Crystal  Symmetry  Case  experiment  Functional  Remark  Result
Zn2Ca2SrSi2  R-3m, rhombohedral  -  -  HSE06  -  electronic density of states near the Fermi level (within about 0.4 eV) 0.297 states/eV per atom
ScLa2  Immm, orthorhombic  -  -  LDA (VWN)  -  electronic density of states near the Fermi level (within about 0.4 eV) 1.728 states/eV per atom
GaTa2C MAX phase  -  lead replacing gallium, 1 of 8 replaced  -  PBEsol  -  electronic density of states near the Fermi level (within about 0.4 eV) 0.374 states/eV per atom
Al8Mn5  R3m, rhombohedral  silicon replacing aluminum (next to 8 Al and 3 Mn), 1 of 16 replaced  -  r²SCAN  doubtful  electronic density of states near the Fermi level (within about 0.4 eV) 0.535 states/eV per atom; DOS spin polarization near EF -22.38 %; total magnetic moment per cell 15.6 μ_B; largest on-site spin moment 2.631 μ_B
CoW  P63/mmc, hexagonal  nickel replacing cobalt, 1 of 18 replaced  -  SOGGA  -  electronic density of states near the Fermi level (within about 0.4 eV) 0.928 states/eV per atom
WMg3N3  Cmcm, orthorhombic  -  -  PBEsol  -  electronic density of states near the Fermi level (within about 0.4 eV) 0.061 states/eV per atom
FeIr2  C2/c  neutral Ir vacancy (next to 4 Fe and 8 Ir), 48-atom cell  -  r2SCAN+rVV10  -  electronic density of states near the Fermi level (within about 0.4 eV) 0.954 states/eV per atom; DOS spin polarization near EF 0.32 %; total magnetic moment per cell 0.647 μ_B; largest on-site spin moment 3.242 μ_B
Bi2CoHf4  C2/c, monoclinic  -  -  PBEsol  -  electronic density of states near the Fermi level (within about 0.4 eV) 0.759 states/eV per atom
Pd3Te4  I41/amd, tetragonal  -  -  PBEsol  -  electronic density of states near the Fermi level (within about 0.4 eV) 0.544 states/eV per atom
FeCa3N3  P63/m, hexagonal  -  -  r²SCAN  -  electronic density of states near the Fermi level (within about 0.4 eV) 0.230 states/eV per atom; largest on-site spin moment 1.990 μ_B
Y6SiAs2Se3  C2/m, monoclinic  neutral vacant selenium site (site 2 of 2), 36-atom host supercell  -  r2SCAN+SOC  -  electronic density of states near the Fermi level (within about 0.4 eV) 0.297 states/eV per atom
Cu2Sb-type manganese aluminum germanide  P4/nmm, tetragonal  -  ordered moment 1.7 μB (Cu2Sb type, for Mn, M(I) site)  PBEsol  -  electronic density of states near the Fermi level (within about 0.4 eV) 0.566 states/eV per atom; DOS spin polarization near EF -40.08 %; largest on-site spin moment 1.764 μ_B
Ni6TiSi3Ge  Amm2  -  -  vdW-DF-C09  -  electronic density of states near the Fermi level (within about 0.4 eV) 0.553 states/eV per atom
SnRu6Hf5  Immm, orthorhombic  neutral vacant ruthenium site (14-fold site), 24-atom host supercell  -  PBEsol  -  electronic density of states near the Fermi level (within about 0.4 eV) 0.342 states/eV per atom
Hf3STe5  P3m1, trigonal  antimony replacing tellurium (site 5 of 5), 1 of 20 replaced  -  GAM  -  electronic density of states near the Fermi level (within about 0.4 eV) 0.259 states/eV per atom
InIrO4  P2/c, monoclinic  neutral indium antisite on the iridium site, 24-atom host supercell  -  MS2  -  electronic density of states near the Fermi level (within about 0.4 eV) 0.566 states/eV per atom